TlCoRhTi [I-4m2], on the lattice of TiRhCoCd
functional: PBEsol
net magnetic moment μ: 0.24 μB per atom

ordered In0.6Al0.4P0.6As0.4 [R3m], -3.6% biaxial strain in the (0001) plane, other dimensions held
functional: N12
remark: doubtful
conduction-band effective mass: 0.10 m_e

Ru4CuNi2Pt [P4mm]
functional: PBEsol
ΔHf: 0.20 eV/atom

Pb2Au2Mg2Sr [R-3m], on the lattice of SrMg2Au2Sn2
functional: HSE06
D(E) averaged from about 0.2 eV below to about 0.2 eV above EF: 0.245 states/eV per atom

C5H4N2O3Te2 [P-1]
functional: HSE06+D3(BJ)
cell volume per atom: 13.5 A^3/atom

La2TiZnAs2O2 [P-4m2]
functional: r2SCAN
ΔHf: -2.14 eV/atom

Fe5Ge [P-3m1], spins ferromagnetic
functional: PBEsol
ΔHf: -0.11 eV/atom

FeMnNbSc [P42/mmc]
functional: MS-PBEl
net magnetic moment μ: 0.00 μB per atom

Ba2GaBi2 [Cmc21]
functional: PBEsol
ΔHf: -0.69 eV/atom

Al3NP2 [P3m1]
functional: PBEsol
ΔHf: -0.59 eV/atom

HfSi5N8 [F-43m]
functional: HSEsol
calculated energy gap: 4.46 eV

Si2HCl5 [P21/c], +3.6% uniaxial strain along [001]
functional: HSE06+D3
a-axis lattice constant: 7.396 Å
lattice constant b: 12.66 Å
c lattice constant: 10.52 Å
D_calc: 1.669 g/cc
mean nearest-neighbour distance: 1.894 Å
min. Cl–1NN distance: 2.031 Å

SnSi2 [I4/mmm]
functional: LDA
remark: doubtful: it includes the strain energy of another functional's geometry
ΔHf: 0.33 eV/atom

C2H6Mg [P21/c]
functional: r2SCAN+rVV10
cell volume per atom: 8.4 A^3/atom

trirutile zinc tantalate, +1.5% biaxial strain in the (100) plane
functional: r2SCAN
calculated energy gap: 3.32 eV
lab value: unstrained ZnTa2O6 (Pbcn): band gap = 4.36 eV

scheelite-type calcium selenate, on the lattice of CaMoO4
functional: LDA
remark: doubtful
hole conductivity effective mass (directional harmonic mean): 2.801 m_e

Cu2CdSnS2Se2 [C2]
functional: rMS-RPBEl
remark: doubtful: it includes the strain energy of another functional's geometry
ΔHf: -0.28 eV/atom

In5Ga3Te4Se4 [P3m1], -1.5% biaxial strain in the (0001) plane
functional: r2SCAN+D3(BJ)
cell volume per atom: 30.0 A^3/atom

GeH2I2 [C2/m]
functional: r2SCAN+rVV10
mean distance between the iodine site and the 4 closest atoms: 3.075 Å

Ga4NbSe8 [C2/m]
functional: SevenNet-0 (machine-learned potential)
cell volume per atom: 25.4 A^3/atom

LaCoSn6 [P4/mmm], at 0.5 GPa
functional: HSE06
D(E) averaged from about 0.2 eV below to about 0.2 eV above EF: 0.558 states/eV per atom

CuPd2Hf [Pmmn]
functional: PET-MAD-S 1.6 (machine-learned potential)
Hill shear modulus: 54.91 GPa
aggregate Young's modulus Y (VRH): 147.1 GPa
E − E(I4/mmm): 5.40 meV/atom
polycrystalline Poisson's ratio ν (Hill average): 0.339
polycrystalline longitudinal elastic wave velocity vl: 4.260 km s⁻¹
transverse acoustic velocity vT in polycrystalline form: 2.102 km s⁻¹

PtLa4SeS2 [Imma], Imma order with 62% unlike pairs
functional: PBEsol
ΔHf: -1.84 eV/atom

PdCsO6I [P312]
functional: SevenNet-l3i5 (machine-learned potential)
lowest optical-branch frequency at the BZ center (negative for an imaginary mode): 43.82 1/cm